1. cubic SrTiO3 in Pm-3m, C on O's site: HSE06 hybrid DFT (remark: this charge state isn't settled) minimum C–O interatomic distance in charge state +6 1.27 Å, off-center distance of the C dopant, charge state +6 2.58 Å
2. W substituting for Sc at the coincidence interface of Al3Sc(111) with O-terminated α-quartz SiO2(0001), one solute atom per 0.87 nm², matched at 3:4 surface cells, rotated by 30°, SiO2 strained by 1.7% and 1.7%: r2SCAN meta-GGA (remark: not checked against measurements; an idealized interface, with no sites tried inside the SiO2; the partner has distorted; a lower structure may exist) solute segregation energy to the energetically preferred site from a substitutional site in bulk Al3Sc (negative if bound) -0.63 eV
3. In-Ga-Zn oxide (amorphous, 4:1:1 metal atomic ratio), In atom (bonded to 5 O; 3.75 Å from the defect) at an O vacancy (charge 0; the missing O was bonded to 4 In; nearest metals In at 2.0 Å, In at 2.1 Å, In at 2.5 Å, In at 2.7 Å and Ga at 3.4 Å): r2SCAN meta-GGA (remark: not checked against measurements; a learned potential made the glass; with the core hole its sign may differ) initial-state In 1s binding energy relative to the average for indium in the defect-free film -0.26 eV, initial-state In 1s core-level shift (CLS) from the same atom's binding energy in the pristine structure 0.20 eV
4. vapor-phase addition of N2H4 to MoO2(C5H7O2)2 to form MoO(NH2NH)(C5H7O2)2(OH), acac: acetylacetonate: r²SCAN-D4//ωB97X-D3(BJ) (remark: not checked against measurements; part of the path wasn't followed, so the barrier may be higher) H(TS) − H(separated reactants) at 298 K on the singlet (S = 0) surface 77.3 kJ mol⁻¹